Calculated properties

1. wurtzite ZnO [P63mc], S on O's site, neutral: DFT (r2SCAN) radial distance R of the 3 nearest Zn atoms from S 2.23 angstrom, harmonic sulfur–zinc stretch constant for the 3 closest zinc atoms 7.1 eV/Å², distance between S and its 4th closest Zn neighbour 2.25 angstrom, S–Zn stretching force constant for the 4th nearest Zn atom 6.4 eV/Å²